crystal	symmetry	system	functional	height above the unrelaxed step edge [Å]	offset from the unrelaxed step edge towards the lower terrace [Å]	shortest N-Cu distance [Å]
Cu	Fm-3m	adsorbed atomic N on the (111) surface, unreconstructed, with the B step (close-packed, with a triangular microfacet), on the vicinal (332) surface with terraces 11.7 Å wide, one N per 7.6 Å of step, with N at the step, bonded to 1 Cu of the step's foot, 2 Cu of the step's edge and 2 Cu of the terrace	PBEsol	-0.68	1.69	1.91